Compound & Symmetry & Case & expt. & Method & Remark & Result \\
\hline
tetragonal SbSeTh & P4/nmm & neutral selenium monovacancy, 24 atoms/cell & - & DFT-LDA & - & density of states N(E) averaged over approximately E$_F$ ± 0.4 eV 0.645 states/eV per atom \\
RuO2 & P42/mnm & - & - & AM05 & - & density of states N(E) averaged over approximately E$_F$ ± 0.4 eV 0.634 states/eV per atom \\
orthorhombic CdPbTi$_2$ & Pmmm & - & - & r2SCAN meta-GGA & - & density of states N(E) averaged over approximately E$_F$ ± 0.4 eV 0.787 states/eV per atom \\
tetragonal Hf$_2$IMgN$_3$ & P4/mmm & - & - & DFT (PBE) & doubtful & density of states N(E) averaged over approximately E$_F$ ± 0.4 eV 0.219 states/eV per atom \\
orthorhombic Al$_{18}$Ta$_4$TiW & Cmmm & - & - & DFT (PBE) & - & density of states N(E) averaged over approximately E$_F$ ± 0.4 eV 0.227 states/eV per atom \\
TiPtSe2Te2 & Pm & neutral Ti interstitial, 24-atom cell & - & PBE+D3(BJ) & - & density of states N(E) averaged over approximately E$_F$ ± 0.4 eV 0.395 states/eV per atom \\
orthorhombic CHf$_5$N$_4$ & Immm & chlorine-on-nitrogen substitution (site 2 of 2), 25% Cl-doped & - & MS2 & - & density of states N(E) averaged over approximately E$_F$ ± 0.4 eV 0.389 states/eV per atom \\
monoclinic GePb$_3$ScTa & C2 & - & - & DFT (PBE) & - & density of states N(E) averaged over approximately E$_F$ ± 0.4 eV 0.554 states/eV per atom \\
Li4Au2GaAs & R3m & neutral Au-on-Li antisite (next to 3 As, 4 Au, 3 Ga and 4 Li), 32-atom cell & - & DFT (PBE) & - & density of states N(E) averaged over approximately E$_F$ ± 0.4 eV 0.237 states/eV per atom \\
D023 hafnium trialuminide & - & molybdenum-on-hafnium substitution, 1/10 substitution & - & r²SCAN+SOC & - & density of states N(E) averaged over approximately E$_F$ ± 0.4 eV 0.291 states/eV per atom \\
tetragonal CSi$_3$ & P$\bar{4}$m2 & neutral silicon monovacancy (next to 2 C), 32 atoms/cell & - & PBE+D3 & - & density of states N(E) averaged over approximately E$_F$ ± 0.4 eV 0.193 states/eV per atom \\
tetragonal HgLa & P4/mmm & +3% biaxial strain in the (001) plane & - & DFT (PBEsol) & - & density of states N(E) averaged over approximately E$_F$ ± 0.4 eV 1.133 states/eV per atom \\
orthorhombic Ge$_6$Hf$_2$Ni$_7$Zr$_2$ & Fmmm & - & - & DFT (PBE) & - & density of states N(E) averaged over approximately E$_F$ ± 0.4 eV 0.749 states/eV per atom; ΔE$_{mix}$ vs. Im$\bar{3}$m Hf$_4$Ni$_7$Ge$_6$ and Im$\bar{3}$m Zr$_4$Ni$_7$Ge$_6$ -1.621 meV per atom \\
monoclinic C$_5$Nb$_2$TaW$_3$ & Cm & - & - & DFT (PBEsol) & - & density of states N(E) averaged over approximately E$_F$ ± 0.4 eV 0.386 states/eV per atom; ΔE$_{mix}$ vs. Cm Nb$_3$W$_3$C$_5$ and Cm Ta$_3$W$_3$C$_5$ -4.437 meV per atom \\
tetragonal LaRu$_2$Si$_2$ & I4/mmm & - & - & DFT (PBEsol) & - & density of states N(E) averaged over approximately E$_F$ ± 0.4 eV 0.480 states/eV per atom \\
cubic MnSe$_2$ (manganese diselenide) & Pa$\bar{3}$ & - & MnSe2 (pyrite, Pa-3): ordered moment 5 μB (for Mn) & r2SCAN meta-GGA & not the ground state & density of states N(E) averaged over approximately E$_F$ ± 0.4 eV 0.530 states/eV per atom; spin polarization P close to the Fermi level -7.00 %; max. atomic spin moment m$_s$ 3.161 μ_B \\